{"compound": "beta-Ge3N4", "space_group": "P63/m", "system": "O on N's site, site 2c at 1/3 2/3 0.25, in equilibrium with the phases into which the crystal would decompose", "method": "r²SCAN with HSE06 band edges", "ΔE_f(q = +1) with the Fermi energy at the VBM [eV]": -1.53, "ΔE_f(q = 0) with the Fermi energy at the VBM [eV]": 1.90, "ΔE_f(q = -1) with the Fermi energy at the VBM [eV]": 4.35}
{"compound": "Mg6TiO8", "space_group": "Fm-3m", "system": "Mg vacancy, in the growth that favours it most", "method": "r²SCAN with HSE06 band edges", "ΔE_f(q = +2) with the Fermi energy at the VBM [eV]": 3.04, "ΔE_f(q = -1) with the Fermi energy at the VBM [eV]": 4.84, "ΔE_f(q = -2) with the Fermi energy at the VBM [eV]": 6.69}
{"compound": "BaNiO2", "space_group": "Cmcm, No. 63", "system": "interstitial Ni, growth conditions most conducive to defect formation", "method": "r²SCAN with HSE06 band edges", "ΔE_f(q = +1) with the Fermi energy at the VBM [eV]": 1.34, "ΔE_f(q = 0) with the Fermi energy at the VBM [eV]": 2.86, "ΔE_f(q = -1) with the Fermi energy at the VBM [eV]": 4.80, "ΔE_f(q = -2) with the Fermi energy at the VBM [eV]": 6.47, "ΔE_f(q = -3) with the Fermi energy at the VBM [eV]": 8.07}
{"compound": "AcBi3S6", "space_group": "P2_1/m, No. 11", "system": "Zr replacing Ac, growth conditions most conducive to defect formation", "method": "r²SCAN+rVV10 with HSE06 band edges", "ΔE_f(q = +2) with the Fermi energy at the VBM [eV]": 0.22, "ΔE_f(q = +1) with the Fermi energy at the VBM [eV]": 0.14, "ΔE_f(q = 0) with the Fermi energy at the VBM [eV]": 2.17}
{"compound": "NaCdAs", "space_group": "Pnma, No. 62", "system": "Li replacing Cd, growth conditions most conducive to defect formation", "method": "r²SCAN with HSE06 band edges", "ΔE_f(q = 0) with the Fermi energy at the VBM [eV]": 0.15, "ΔE_f(q = -1) with the Fermi energy at the VBM [eV]": 0.17}
{"compound": "LaSe2", "space_group": "P21/c", "system": "interstitial H, in the growth that favours it most", "method": "r²SCAN+rVV10 with HSE06 band edges", "ΔE_f(q = +1) with the Fermi energy at the VBM [eV]": 1.38, "ΔE_f(q = -1) with the Fermi energy at the VBM [eV]": 2.47}
{"compound": "InGeTe3", "space_group": "R-3, No. 148", "system": "Se replacing Te, growth conditions most conducive to defect formation", "method": "r²SCAN+rVV10 with HSE06 band edges", "ΔE_f(q = 0) with the Fermi energy at the VBM [eV]": 0.06}
{"compound": "K4Na2Si6O15", "space_group": "C2/c, No. 15", "system": "P replacing Si, Wyckoff site 8f, x = 0.07, y = 0.25, z = 0.89, optimal growth conditions for forming this defect", "method": "r²SCAN with HSE06 band edges", "ΔE_f(q = +1) with the Fermi energy at the VBM [eV]": -2.46, "ΔE_f(q = -1) with the Fermi energy at the VBM [eV]": 6.67}